Sr3Se2S (space group P-3m1), (10-10) surface, ending in Sr (out of SrSe) over Se (out of SrSe) and SrS, from the bulk band edges; hybrid DFT (HSE06); E_vac − E_CBM: 0.07 eV
Na₂BaMg(PO₄)₂ (space group P3̄), (101̄0) slab, terminated by O over NaPO, from the bulk band edges; hybrid DFT (HSE06); E_vac − E_CBM: 0.99 eV
Rb₂AgNbS₄ (space group Fddd), (0 1 1) slab, terminated by Rb over S, from the bulk band edges; r2SCAN+rVV10; E_vac − E_CBM: 1.96 eV
Mg2GeS4 (space group Pnma), (121) surface, ending in S over 2 S, from the bulk band edges; DFT (r2SCAN); E_vac − E_CBM: 4.10 eV
BaZn(CO₃)F₂ (space group P6₃/m), (0001) slab, terminated by F over Ba, from the bulk band edges; DFT (r2SCAN); E_vac − E_CBM: 0.30 eV
Sr₃PdIrO₆ (space group C2/c), (1 1 1) slab, terminated by Sr over Sr and 2 O, from the bulk band edges; DFT (r2SCAN); E_vac − E_CBM: 1.98 eV
breyite (CaSiO₃), (0 0 1) slab, terminated by 2 O over O, from the bulk band edges; DFT (r2SCAN); E_vac − E_CBM: 0.98 eV
CdZnSeS (space group P3m1), (101̄0) slab, terminated by CdSe over ZnS, from the bulk band edges; hybrid DFT (HSE06); E_vac − E_CBM: 4.07 eV